rev-vdW-DF2 run on BH2(ads) → BH(ads) + H(ads) on the Rh(100) surface finished: B-H separation at the saddle point for the dissociating bond = 1.83 Å, magnitude of the TS imaginary frequency with the slab atoms held fixed = 436 cm^-1, net atomic Bader charges summed over the adsorbate in the transition state = 0.11 e, E_ZPE(TS) − E_ZPE(IS) = 0.00 eV